silver hexafluoroantimonate [Fm-3m] by SCAN (remark: doubtful: it includes the strain energy of another functional's geometry) => formation energy per atom -2.16 eV per atom
HfVSeTe3 [Pm] by HSE06 (remark: doubtful: it includes the strain energy of another functional's geometry) => formation energy per atom -0.88 eV per atom